[r²SCAN] non-crystalline In–Ga–Zn oxide with [In]:[Ga]:[Zn] = 3:1:1, O atom (bonded to 2 In and 2 Ga; 4.00 Å from the defect) at an O vacancy holding one H (charge -1; as H on metal; the missing O was bonded to 2 In and 2 Zn; nearest metals Zn at 1.7 Å, Zn at 1.9 Å, In at 2.4 Å, Zn at 2.5 Å and Ga at 3.2 Å) (remark: such values missed their lab check; a learned potential made the glass; it may ionize in a larger cell; metals trap two of the electrons, and in HSE06 such forms are almost never as stable as charge +1; includes a lasting rearrangement of the glass): quadrupole coupling C_Q of ¹⁷O = -1.99 MHz, field-gradient asymmetry η = 0.48
[LAK on r²SCAN geometries] amorphous In-Ga oxide (In:Ga = 1:1), O atom (bonded to 3 In and 1 Ga; 2.33 Å from the defect) at an O vacancy holding one H (charge -1; as H on metal; the missing O was bonded to 3 In and 1 Ga; nearest metals Ga at 1.7 Å, In at 2.0 Å, In at 2.4 Å, In at 2.7 Å and In at 2.9 Å) (remark: such values missed their lab check; a learned potential made the glass; the structure isn't a minimum in HSE06; it may ionize in a larger cell; metals trap two of the electrons, and in HSE06 such forms are almost never as stable as charge +1): quadrupole coupling C_Q of ¹⁷O = -1.60 MHz